Simulation summary

The reaction BuCN → C5H8N* + H* (by C-H scission; BuCN = pentanenitrile) on bare Ru(0001) surface (lateral cell area: 1.01 nm²) was studied in r2SCAN+rVV10, where its C-H distance at the transition state (a bond that the reaction breaks) equals 1.60 Å, its lower bound on the transition state's imaginary frequency equals 930 cm-1 and its zero-point correction to the transition-state energy (relative to the separated reactants) equals -0.21 eV.

Within r2SCAN+rVV10, the reaction FC6H4NH2 → C6H5FN* + H* (by C-H scission) on bare Cu(111) surface (lateral cell area: 0.88 nm²) is found to have a C-H distance at the transition state (a bond that the reaction breaks) of 1.67 Å and a lower bound on the transition state's imaginary frequency of 985 cm-1.